Simulation summary

Formula	Space group	Case	Functional	Remark	Surface energy [J/m2]
NiSi2	Fm-3m	(111) surface, 15.5 Å film	DFT (LDA)	-	1.28
orthorhombic CrWGe2Si2 (010)	Amm2	d_slab = 6.9 Å	DFT-r2SCAN	doubtful	1.96
monoclinic ZnAg3 (010)	C2/m	d_slab = 8.5 Å	DFT (LDA)	-	1.37
tetragonal SnZrSr2O6 (100)	I4/m	d_slab = 8.7 Å	MACE-MPA-0+D3(BJ) (machine-learned potential)	-	1.42